{"formula": "bare Ru(0001)", "case": "bis(ethylbenzene)molybdenum adsorbed, 1.01 nm² cell", "xc": "RPBE//r²SCAN+rVV10", "remark": "not checked against measurements; a structure isn't fully relaxed; crowded by its periodic images; the adsorbed molecule has a nearly broken bond", "molecular adsorption energy (negative if bound) [eV]": 0.80}
{"formula": "the reaction SiHOC(CH3)(CHC(CH3)(O))* → SiOC(CH3)(CHC(CH3)(O))* + H* on Si-terminated MnP-type RhSi(011) (axes b < a < c)", "xc": "RPBE//rev-vdW-DF2", "remark": "not checked against measurements", "reaction energy (each species adsorbed separately) [eV]": 0.53}
{"formula": "amorphous In-Ga-Zn oxide (In:Ga:Zn = 2:1:1)", "case": "Zn atom (bonded to 4 O; 2.63 Å from the defect) at interstitial H (charge -1; as a hydroxyl; nearest metals Ga at 2.3 Å, Ga at 2.4 Å, Zn at 2.6 Å, Zn at 2.6 Å and Zn at 2.6 Å)", "xc": "LAK on r²SCAN geometries", "remark": "such values missed their lab check; a learned potential made the glass; it may ionize in a larger cell; metals trap two of the electrons, and in HSE06 such forms are almost never as stable as charge +1", "quadrupole coupling C_Q of ⁶⁷Zn [MHz]": -21.1}
{"formula": "CHCHCCHO on Cu(111)", "xc": "rev-vdW-DF2", "net Bader charge on the adsorbate [e]": -1.06, "work function change on adsorption (one adsorbate per 0.9 nm²) [eV]": -0.38, "highest harmonic wavenumber of the adsorbate [cm-1]": 2951}
{"formula": "Ta(CH3)2 adsorbed on the Si-terminated TaSi2(10-12) surface", "xc": "r²SCAN+rVV10//rev-vdW-DF2", "remark": "the same calculation in rev-vdW-DF2 missed its lab check", "formation energy (against Ta(s), CH4(g) and H2(g)) [eV]": 0.86}
{"formula": "electron attachment to an isolated SnCl2(NH2) molecule with dissociation into neutral SnCl2 and the NH2⁻ anion", "xc": "PBE0-D3(BJ)//ωB97X-D3(BJ)", "remark": "not checked against measurements", "thermochemical threshold energy at 0 K [eV]": 0.74}
{"formula": "ScAl3", "sg": "Pm-3m", "case": "N_{i} center, under 1 bar of N2, if no compound forms", "xc": "PBEsol on rescaled r²SCAN geometries", "remark": "not checked against measurements; beyond the dilute limit, so only a formal value", "log10 of the solubility in N atoms per host atom (100 °C)": 5.4, "log10 of the solubility in N atoms per host atom (400 °C)": 1.0, "log10 of the solubility in N atoms per host atom (800 °C)": -1.0}
{"formula": "GaN", "case": "H_{i}–F_{i}, charge 0", "xc": "r2SCAN", "remark": "such values missed their lab check", "initial-state N 1s binding-energy shift from the perfect crystal (one atom 1.5 Å from the defect's centre) [eV]": 0.03, "initial-state N 1s binding-energy shift from the perfect crystal (mean over 2 atoms 2.6 Å from the defect's centre) [eV]": -0.29, "initial-state N 1s binding-energy shift from the perfect crystal (mean over 2 atoms 2.9 Å from the defect's centre, the lower in value of 2 sorts there) [eV]": -0.19, "initial-state N 1s binding-energy shift from the perfect crystal (one atom 2.9 Å from the defect's centre, the higher in value of 2 sorts there) [eV]": 0.38, "initial-state N 1s binding-energy shift from the perfect crystal (one atom 3.6 Å from the defect's centre) [eV]": -0.20, "initial-state N 1s binding-energy shift from the perfect crystal (one atom 4.4 Å from the defect's centre) [eV]": 0.22}